Simulation summary

At the r²SCAN level, tetragonal ZnP2O6 (space group I-42m, No. 121) shows a net magnetization of 0.00 μ_B/atom.
According to GGA-PBEsol, rhombohedral Mn5Cr4Mo2 (space group R-3m, No. 166) has a net magnetization of 0.00 μ_B/atom.